{"compound": "Pd2As", "space_group": "P31m, no. 157", "system": "P-for-As substitution (P_As) (site 1 of 2), sublattice concentration 1/9", "method": "r2SCAN", "substitutional energy [eV]": -0.10}
{"compound": "Mo2TaW3B2P2", "space_group": "Pm, no. 6", "method": "TPSS", "remark": "doubtful: it includes the strain energy of another functional's geometry", "formation enthalpy [eV/atom]": -0.30}
{"compound": "Ca2SrF6", "space_group": "Immm, no. 71", "system": "(110) surface, 9.8 Å thick", "method": "PBE", "electron affinity (EA) [eV]": 1.41}
{"compound": "Cd4Te3Se", "space_group": "P63mc, no. 186", "method": "bond-order (force field)", "average volume per atom [Å³/atom]": 32.3}
{"compound": "W3MoSe6Te2", "system": "2D sheet", "method": "r2SCAN", "harmonic mean of the directional hole effective masses [m_e]": 0.480, "enthalpy of mixing from the two-dimensional end members W2Se3Te and Mo2Se3Te of the same structure type [meV atom⁻¹]": -2.475}
{"compound": "MnHfFe4O8", "space_group": "F-43m, no. 216", "method": "r2SCAN", "remark": "not the ground state; doubtful: it includes the strain energy of another functional's geometry", "formation enthalpy [eV/atom]": -2.00}
{"compound": "Sb2SeTe2", "space_group": "R3m", "system": "sheet, 1 layer", "method": "LDA", "harmonic mean of the directional hole effective masses [m_e]": 0.293}
{"compound": "AlScN2", "space_group": "P4/mmm, no. 123", "system": "(110) surface, 8.6 Å thick", "method": "HSE06", "electron affinity (EA) [eV]": 1.73}
{"compound": "Rh3Zn3Ti2", "space_group": "Fmmm, no. 69", "method": "PBE", "average volume per atom [Å³/atom]": 14.4}
{"compound": "SnSi2Ge3", "space_group": "P3m1, no. 156", "system": "S-for-Ge substitution (S_Ge) (next to 1 Ge and 3 Sn), sublattice concentration 1/12", "method": "PBE", "substitutional energy [eV]": 0.34}
{"compound": "cubic perovskite KMgF3", "space_group": "Pm-3m", "system": "Cu substituting for Mg, 1 in 7", "method": "r2SCAN", "net μ_spin per cell [μB]": 1, "highest spin magnetic moment among all atomic sites [μB]": 0.792}
{"compound": "L12 Pd3Fe", "system": "(111) surface, 8.8 Å thick", "method": "PBE", "electronic density of states near the Fermi level (within about 0.2 eV) [states/eV per atom]": 0.820, "spin polarization ratio near the Fermi energy [%]": -47.96, "highest spin magnetic moment among all atomic sites [μB]": 3.319}
{"compound": "GeSiO4", "space_group": "P21/c", "system": "(001) surface, 9.4 Å film", "method": "r2SCAN", "VBM depth below vacuum [eV]": 7.52}
{"compound": "TaAs2", "space_group": "C2/m, no. 12", "system": "Nb-for-Ta substitution (Nb_Ta), 16.7% Nb substitution", "method": "r2SCAN", "calculated highest occupied to lowest unoccupied eigenvalue gap [eV]": 0.000}
{"compound": "ZrHfN2", "space_group": "P4/mmm, no. 123", "system": "(110) surface, 9.0 Å thick", "method": "rVV10", "work function φ [eV]": 2.78}
{"compound": "AlGaAsSb", "space_group": "Pmm2, no. 25", "system": "Fe-for-Ga substitution (Fe_Ga), 12.5% Fe substitution", "method": "r2SCAN", "net μ_spin per cell [μB]": 5, "highest spin magnetic moment among all atomic sites [μB]": 3.509}
{"compound": "Sn4Au", "space_group": "Ccce, no. 68", "method": "PET-MAD-S 1.6 (machine-learned potential)", "formation enthalpy [eV/atom]": 0.03, "experimental value": "Sn4Au (η, Aea2): formation enthalpy -38.7 kJ/mol (273 K)"}
{"compound": "ZrHfAs4", "space_group": "Pmn21, no. 31", "system": "(100) surface, 3.6 Å thick", "method": "PBE", "calculated electronic band gap [eV]": 0.00}
{"compound": "Rh2P", "space_group": "Fm-3m, no. 225", "system": "(111) surface, 12.7 Å thick", "method": "PBEsol", "⟨dNN⟩ [Å]": 2.363, "distance between the top and bottom atomic planes of the slab [Å]": 10.95, "closest atom–atom distance [Å]": 2.352}
{"compound": "AgCu2Al", "space_group": "P3m1", "method": "PBE", "electronic density of states near the Fermi level (within about 0.4 eV) [states/eV per atom]": 0.317}
{"compound": "CdMgS2", "space_group": "P3m1, no. 156", "system": "neutral S self-interstitial (S_i), 36-atom cell, chemical potentials of the pure elements", "method": "LDA", "E_f [eV]": 1.21}
{"compound": "cubic double perovskite OsNaBa2O6", "system": "neutral Ba monovacancy (V_Ba), 30-atom simulation cell", "method": "PBE", "mean outward displacement of first-shell atoms from the defect site [Å]": 0.073, "maximum host-atom displacement [Å]": 0.133}
{"compound": "Sn2ZrHfPb4O12", "space_group": "Amm2, no. 38", "method": "TPSS", "electron effective mass [m_e]": 0.34}
{"compound": "CaRbF3", "space_group": "Pm-3m, no. 221", "system": "neutral F monovacancy (V_F), 40-atom simulation cell", "method": "PBEsol", "net μ_spin per cell [μB]": 1, "highest spin magnetic moment among all atomic sites [μB]": 0.026}
{"compound": "VNbN2", "space_group": "P3m1, no. 156", "system": "(11-20) surface, 6.2 Å thick", "method": "WC", "remark": "doubtful: it includes the strain energy of another functional's geometry", "surface energy γ [J/m^2]": 1.71}
{"compound": "SnHfSr2O6", "space_group": "I4/m, no. 87", "system": "(100) surface, 8.7 Å thick", "method": "PBE", "⟨dNN⟩ [Å]": 2.123, "distance between the top and bottom atomic planes of the slab [Å]": 7.879, "closest atom–atom distance [Å]": 1.935}
{"compound": "WMo2S6", "space_group": "Cm", "system": "sheet, 1 layer", "method": "optB88-vdW", "VBM depth below vacuum [eV]": 6.13}
{"compound": "WTiIr2O8", "space_group": "Immm", "system": "(010) surface, 9.7 Å film", "method": "PBEsol", "⟨dNN⟩ [Å]": 1.923, "distance between the top and bottom atomic planes of the slab [Å]": 9.028, "closest atom–atom distance [Å]": 1.800}
{"compound": "Ga3Al5N8", "space_group": "P3m1", "system": "C substituting for N (site 6 of 8), 12.5% C", "method": "PBEsol", "calculated largest eigenvalue gap in the neighborhood of the Fermi level [eV]": 1.352, "calculated highest occupied to lowest unoccupied eigenvalue gap [eV]": 0.000}
{"compound": "Ni2YB2C", "space_group": "I4/mmm, no. 139", "system": "(100) surface, 3.5 Å thick", "method": "PBEsol", "⟨dNN⟩ [Å]": 1.797, "distance between the top and bottom atomic planes of the slab [Å]": 1.935, "closest atom–atom distance [Å]": 1.471}
{"compound": "FeCo", "space_group": "Imma, no. 74", "system": "(001) surface, 15.9 Å thick", "method": "LDA", "magnetic moment per atom [μB/atom]": 2.16}
{"compound": "Ti2Si2N4SO", "space_group": "Cm, no. 8", "method": "SevenNet-0+D3(BJ) (machine-learned potential)", "average volume per atom [Å³/atom]": 12.9}